HSE06 + transition-state theory with a kT/h prefactor run on Si_2Ge≡Si• center near the nitrided SiO2/Si0.75Ge0.25(110) interface (Si0.75Ge0.25 strained to match Si), 0.9 Å into the Si0.75Ge0.25 from interface 2, total charge 0, reaction: Si• + H2 → Si-H + H (remark: one path at one site in one model; the released atom ends up bonded, not free; this method missed its lab check) finished: log10(kf/s⁻¹) with zero-point energy correction at 125 °C = 1.0, log10(kf/s⁻¹) with zero-point energy correction at 400 °C = 6.1, log10 of the ZPE-corrected reverse rate constant in s⁻¹ at 125 °C = 6.2, log10 of the ZPE-corrected reverse rate constant in s⁻¹ at 400 °C = 9.2
HSE06 + transition-state theory with a kT/h prefactor run on regular Si-O bond near the interface of SiO2 on the polar faces of 4H-SiC, 0.1 Å into the amorphous SiO2 from interface 1, the Si face, (0001), of 4H-SiC against SiO2, total charge 0, reaction: Si-O + H2 → Si-H + H-O (remark: one path at one site in one model; the reactants have a lower arrangement; not checked against measurements) finished: log10(kf/s⁻¹) with zero-point energy correction at 125 °C = -2.3, log10(kf/s⁻¹) with zero-point energy correction at 400 °C = 4.1
r²SCAN+rVV10 + transition-state theory with a kT/h prefactor run on silicon dangling bond with two O back-bonds and one Si back-bond near the SiO2/Si(001) interface (model no. 2), 0.9 Å into the amorphous SiO2 from interface 1, total charge 0, reaction: Si-H + H′2 → Si-H′ + HH′ (remark: one path at one site in one model; the same calculation in HSE06 missed its lab check) finished: log10(kf/s⁻¹) with zero-point energy correction at 125 °C = -15.5, log10(kf/s⁻¹) with zero-point energy correction at 400 °C = -3.7, log10 of the ZPE-corrected reverse rate constant in s⁻¹ at 125 °C = -17.3, log10 of the ZPE-corrected reverse rate constant in s⁻¹ at 400 °C = -4.7